Q: What does r²SCAN give for U2RhGa3 (space group P63/mmc)?
A: The mean energy for a set of vacant lattice sites is 1.51 eV.

Q: What does r²SCAN give for hexagonal Ta5Ge3B (space group P63/mcm)?
A: The crystal density is 13.82 g/cc, the decomposition energy (negative if stable) is 12 meV per atom, the E_coh is 6.86 eV atom⁻¹ and the total DOS at the Fermi energy is 0.43 per eV per atom.

Q: What does r²SCAN+rVV10 give for a (01-1) slab of triclinic RuIn3Al8Sb12 (space group P1) (remark: may be polar)?
A: The specific surface energy is 0.77 J m-2.

Q: What does r²SCAN give for a neutral Zn vacancy in monoclinic Zn3SeS2 (space group Cc) (Zn-rich growth conditions)?
A: The energy of formation is 4.11 eV.